PET-OMat-S (machine-learned potential) predicts that HfSn₃S₇Se [No. 160] has a G_VRH of 23.05 GPa, a Young's modulus (Voigt–Reuss–Hill average) of 57.09 GPa, an elastic stiffness c11 of 69.94 GPa, an elastic stiffness c12 of 19.91 GPa, an elastic stiffness c13 of 17.14 GPa and an elastic stiffness c33 of 79.57 GPa.
r2SCAN predicts that Cs₂Rb₂HFBr₂ [No. 10] has a cell volume per atom of 35 Å³/atom.
PBEsol gives Al₂SiS [No. 122] a mh* (harmonic average over directions) of 0.584 mₑ, a G_VRH of 33.15 GPa, a Young's modulus (Voigt–Reuss–Hill average) of 85.72 GPa, an elastic stiffness c11 of 95.67 GPa and an elastic stiffness c12 of 58.26 GPa.
r2SCAN predicts that MgZn4SSe4 [R3m] (at 3 GPa) has a wavenumber of the lowest-lying optical phonon at the Brillouin zone centre (negative if imaginary) of 33.24 1/cm, a mean clamped-ion dielectric constant of 5.725, a mean long-wavelength refractive index of 2.393 and a birefringence Δn (ne − no) of -0.026.
OFR2 predicts that Cu3AsSe4 [I-42m] has a cell volume per atom of 21 Å³/atom.
PBEsol gives VFe₄AlPb₂ [No. 166] an E_form of 0.3 eV/atom.
When AgGaSe2 (chalcopyrite, I-42d) is measured, the density is 5.84 g/cm³ (X-ray). r2SCAN predicts that AgGaSe2 [P-4m2] has a length of lattice vector a of 3.954 Å, a cell parameter along the c axis of 6.354 Å, a density of 5.610 g/cm^3 and an average distance from each atom to its closest neighbor of 2.488 Å.
PET-OMat-S (machine-learned potential) gives CrAu₄ [No. 87] (remark: not the ground state; without LO-TO splitting) a highest optical phonon frequency at Γ of 169 1/cm.
HSE06 predicts that ordered BiOCl₀.₅Br₀.₅ [No. 99] (remark: doubtful: it relaxed to a cell whose proportions differ from the given one's by over 8%) has a calculated VBM–CBM gap of 3.4 eV.
HSE06 predicts that BaPt₂Cu₃ [No. 191] has a cell volume per atom of 18 Å³/atom.
GFN1-xTB (tight binding) gives ordered In₀.₅Ga₀.₅As₀.₅P₀.₅ [No. 115] a wavenumber of the lowest-lying optical phonon at the Brillouin zone centre (negative if imaginary) of 31.63 1/cm.
HSE06 gives Na2MgSnSe4 [I-4] (at 1.5 GPa) a calculated minimum direct band gap of 2.607 eV.
r2SCAN+rVV10 gives GeC₂N₂S₂ [No. 2] a cell volume per atom of 19 Å³/atom.
r2SCAN gives ordered Cd₀.₅Zn₀.₅Te [No. 25] an E_form of -0.6 eV/atom.
r2SCAN predicts that ordered Mg₀.₅Hg₀.₅ThN₂ [No. 25] (remark: without LO-TO splitting) has a highest optical phonon frequency at Γ of 563 1/cm.
PBEsol predicts that Ti₄SiN₃ [No. 166] has a K0 of 228 GPa.
SOGGA predicts that SrInGaSnO₆ [No. 146] (lattice fixed to that of SrAlInSnO₆) has a mean clamped-ion dielectric constant of 4.443, a mean long-wavelength refractive index of 2.108 and a birefringence Δn (ne − no) of -0.025.
PET-MAD-S 1.6 (machine-learned potential) predicts that B4 magnesium selenide has a cell volume per atom of 26 Å³/atom.
LDA gives Cd5HgSe6 [P31m] (remark: doubtful: it includes the strain energy of another functional's geometry) an E_form of -0.5 eV/atom.
HSE06 gives Ba4P2ClBr [P2/m] a calculated VBM–CBM gap of 1.9 eV.
MS2 gives antiperovskite Mn₃InN an electronic DOS in a window of about ±0.2 eV centered on the Fermi energy of 0.619 states/eV per atom, a near-EF spin polarization of -69.74 % and a highest spin magnetic moment among all atomic sites of 3.103 μ_B.
r2SCAN predicts that CsTlSe [No. 12] has a calculated VBM–CBM gap of 1.6 eV.
PBEsol predicts that Nb₂AuC [No. 166] ((101̄0) in-plane biaxial strain of +0.5%) has an electronic DOS in a window of about ±0.2 eV centered on the Fermi energy of 0.489 states/eV per atom, a mean carrier speed at the Fermi energy of 4.863 10⁵ m/s, an E(ε) − E(0) of 0.798 meV per atom and an average in-plane stress (σxx + σyy)/2 (tensile > 0) of 1.795 GPa.
HSE06 predicts that MgZnHfTiN4 [P2/m] has a calculated VBM–CBM gap of 1.8 eV.
r2SCANh gives Ca₂LaFeO₆ [No. 225] (remark: not the ground state) a highest spin magnetic moment among all atomic sites of 2.804 μ_B.
MACE-MPA-0 (machine-learned potential) predicts that TlSbTeO₆ [No. 149] ((0001) in-plane biaxial strain of +1%) has a cell volume per atom of 18 Å³/atom.
r2SCAN predicts that Mo₃Al₂ [No. 127] has a density of 7.474 g/cm^3, an average distance from each atom to its closest neighbor of 2.530 Å, a length of lattice vector a of 6.740 Å, a cell parameter along the c axis of 3.344 Å and a mean distance between the Mo site and its first-shell neighbors of 2.615 Å.
AM05 gives Ba3La [Fm-3m] a wavenumber of the lowest-lying optical phonon at the Brillouin zone centre (negative if imaginary) of 60.96 1/cm.
DD-RSH-CAM gives MgCdSe2 [P-4m2] a calculated VBM–CBM gap of 2.9 eV.
PBEsol predicts that NbTiC [No. 129] has a wavenumber of the lowest-lying optical phonon at the Brillouin zone centre (negative if imaginary) of 132.7 1/cm, a phonon-limited resistivity along the c axis at room temperature of 203.6 μΩ cm, an e-ph coupling constant of 0.494 and an electronic MFP λe (T = 300 K) of 3.436 nm.
LDA predicts that FeCo2Ge [P4/mmm] has a calculated VBM–CBM gap of 0.0 eV.
HSE06 gives MgPt₂Al [No. 139] a cell volume per atom of 15 Å³/atom.